Task: estimate the hybrid DFT (HSE06) result for Sn2ZnS2Se (space group #156).
Answer: calculated band gap Eg 1.89 eV

Q: What does WC give for YLuSi2O7 (space group #12)?
A: The calculated band gap Eg is 4.69 eV.

Task: estimate the DFT (PBEsol) result for Ti2HfCN2 (space group #156) (-4.5% biaxial strain in (11-20), no Poisson relaxation).
Answer: calculated band gap Eg 0.00 eV

Task: estimate the rev-vdW-DF2 result for CdCu3S4 (space group P4mm).
Answer: calculated band gap Eg 0.00 eV

Task: estimate the DFT (PBE) result for Ta2Se5 (space group #10).
Answer: calculated band gap Eg 0.00 eV

Task: estimate the PW91 result for a two-dimensional (2D) nanosheet of Zn2NF.
Answer: calculated band gap Eg 0.00 eV

Task: estimate the HSE06@PBE result for ZrSiC2 (space group #8) (at 6 GPa).
Answer: calculated band gap Eg 0.79 eV

Task: estimate the PW91 result for Ge4C (space group #12).
Answer: calculated band gap Eg 0.00 eV

Task: estimate the DFT (LDA) result for SiC7 (space group P-43m).
Answer: calculated band gap Eg 2.63 eV

Task: estimate the PBE0@PBE result for ilmenite CdSnO3 (space group #148).
Answer: calculated band gap Eg 3.40 eV
Experiment gives it a band gap of 3.07 eV (ilmenite).

Q: What does HSE06@PBE give for Ga2InP3 (space group #156) (biaxially strained by -1.5% in the (0001) plane)?
A: The calculated band gap Eg is 1.84 eV.

Task: estimate the PBE0 result for TiGe2O6 (space group #21).
Answer: calculated band gap Eg 6.67 eV

Q: What does DFT (PBE) give for InAlPAs (space group #25) (uniaxially strained by +2% along [100], zero transverse strain)?
A: The calculated band gap Eg is 1.08 eV.

Q: What does DFT (LDA) give for WZrN2 (space group #51)?
A: The calculated band gap Eg is 0.00 eV.

Q: What does GFN1-xTB (tight binding) give for GeSi15 (space group #156) ([0001], [11-20] shear strain component = +1.2%)?
A: The calculated band gap Eg is 0.24 eV.

Q: What does GW (G0W0@PBE) give for Ti4S7Se (space group R3m) (remark: doubtful: the step to a band edge, which was taken from another method's bands, may not hold here)?
A: The calculated band gap Eg is 0.00 eV.